Computed values

G0W0@ωB97X-D3(BJ)//ωB97X-D3(BJ) predicts that gaseous GeH3(CF3) (name: (trifluoromethyl)germane) has an E$_{B}$ of occupied level 1 (numbered from the HOMO, degenerate levels grouped) of 12.2 eV, an E$_{B}$ of occupied level 2 (numbered from the HOMO, degenerate levels grouped) of 13.2 eV, an E$_{B}$ of occupied level 3 (numbered from the HOMO, degenerate levels grouped) of 15.1 eV, an E$_{B}$ of occupied level 4 (numbered from the HOMO, degenerate levels grouped) of 15.7 eV, an E$_{B}$ of occupied level 5 (numbered from the HOMO, degenerate levels grouped) of 16.7 eV and an E$_{B}$ of occupied level 6 (numbered from the HOMO, degenerate levels grouped) of 18.0 eV.
r2SCAN with HSE06 band edges gives the Ni interstitial (Ni$_{\mathrm{i}}$) in cubic Sc$_{2}$O$_{3}$ (space group No. 206) (remark: a lower state may be missing) a zero-phonon line energy E$_{ZPL}$ for capture of a hole by the defect with charge +1 of 3.12 eV, a structural relaxation energy after a defect of charge +1 captures a hole of 1.15 eV, an average phonon energy for hole capture in charge state +1 of 61 meV, a lower-bound Huang-Rhys factor for capture of a hole by the defect with charge +1 of 19.1, a classical barrier ΔE$_{b}$ for non-radiative hole capture in the +1 charge state of 0.83 eV and a luminescence band width at 300 K for capture of a hole by the defect with charge +1 of 0.69 eV.